DFT results

Within r²SCAN-D4//ωB97X-D3(BJ), the gas-phase dissociative ionization e⁻ + In(hfac) → In⁺ + hfac + 2 e⁻ (hfac: hexafluoroacetylacetonato) (remark: not checked against measurements) is found to have a thermodynamic threshold (T = 0 K) of 10.18 eV.

Within CCSD(T)//ωB97X-D3(BJ), the gas-phase ion-pair formation e⁻ + AlMe2(GeH3) → AlMe2⁺ + GeH3⁻ + e⁻ (remark: not checked against measurements) is found to have a thermodynamic threshold (T = 0 K) of 7.59 eV.

Within ωB97M-V//ωB97X-D3(BJ), the gas-phase dissociative electron attachment e⁻ + SiMe(NC4H8) → Si(NC4H8) + CH3⁻ (ligand: pyrrolidino) (remark: not checked against measurements) is found to have a thermodynamic threshold (T = 0 K) of 3.12 eV.

dissociative electron capture by gaseous WFCl to give WCl + F⁻ was studied in ωB97M-V//ωB97X-D3(BJ) (remark: not checked against measurements; includes a large, rough spin-orbit shift; a ground state's spin is unsure), where its thermodynamic threshold (T = 0 K) equals 2.90 eV.

the gas-phase dissociative ionization e⁻ + CuCp(PF3) → CuCp⁺ + PF3 + 2 e⁻ was studied in PBE0-D3(BJ)//ωB97X-D3(BJ) (remark: not checked against measurements), where its thermodynamic threshold (T = 0 K) equals 9.38 eV.

Within ωB97M-V//ωB97X-D3(BJ), the gas-phase ion-pair formation e⁻ + Al(OEt) → Al⁺ + OEt⁻ + e⁻ (remark: not checked against measurements) is found to have a thermodynamic threshold (T = 0 K) of 9.15 eV.

the gas-phase dissociative ionization e⁻ + TiH2F2 → TiHF2 + H⁺ + 2 e⁻ was studied in B2GP-PLYP-D3(BJ)//ωB97X-D3(BJ) (remark: not checked against measurements), where its thermodynamic threshold (T = 0 K) equals 15.90 eV.

the gas-phase dissociative ionization e⁻ + NbOCl3 → NbCl3 + O⁺ + 2 e⁻ was studied in ωB97M-V//ωB97X-D3(BJ) (remark: not checked against measurements), where its thermodynamic threshold (T = 0 K) equals 21.08 eV.

the gas-phase dissociative electron attachment e⁻ + POBr → PBr⁻ + O was studied in B2GP-PLYP-D3(BJ)//ωB97X-D3(BJ) (remark: not checked against measurements), where its thermodynamic threshold (T = 0 K) equals 5.16 eV.

the gas-phase dissociative electron attachment e⁻ + ZnCl2(SMe2) → ZnCl2⁻ + Me2S was studied in r²SCAN-D4//ωB97X-D3(BJ) (remark: not checked against measurements), where its thermodynamic threshold (T = 0 K) equals -0.37 eV.

Within B2GP-PLYP-D3(BJ)//ωB97X-D3(BJ), the gas-phase dissociative electron attachment e⁻ + SiHMe(OEt)2 → SiH(OEt)2 + CH3⁻ (remark: not checked against measurements) is found to have a thermodynamic threshold (T = 0 K) of 4.00 eV.

the gas-phase dissociative electron attachment e⁻ + VF → V + F⁻ was studied in ωB97M-V//ωB97X-D3(BJ) (remark: not checked against measurements; a ground state's spin is unsure), where its thermodynamic threshold (T = 0 K) equals 2.22 eV.